First-principles data

formula; system; theory; remark; result
slab model of the orthorhombic Pbcn HfO2 (101) surface (free-standing, 8 cation layers); indexed with a = 4.9 Å, b = 5.7 Å, c = 5.2 Å, no adsorbates; r2SCAN+rVV10; not checked against measurements; "spacing between cation layers 1 and 2 (counted from the surface, mean of both faces) 1.155 Å; spacing between cation layers 2 and 3 (counted from the surface, mean of both faces) 2.127 Å; spacing between cation layers 3 and 4 (counted from the surface, mean of both faces) 1.634 Å; spacing between cation layers 4 and 5 (counted from the surface, mean of both faces) 1.910 Å"
vacuum-separated Hf0.5Zr0.5O2 (111) slab containing 5 cation planes and constructed from the non-centrosymmetric orthorhombic structure (space group Pca2_1); Ps along c, interleaved Hf and Zr atomic layers, double-sided H2O adsorption, 5 per side per 45 Å² cell; r2SCAN+rVV10; not checked against measurements; "spacing between cation layers 1 and 2 (counted from the polarization's positive face) 2.973 Å; spacing between cation layers 2 and 3 (counted from the polarization's positive face) 2.969 Å; spacing between cation layers 3 and 4 (counted from the polarization's positive face) 2.965 Å; spacing between cation layers 4 and 5 (counted from the polarization's positive face) 2.965 Å"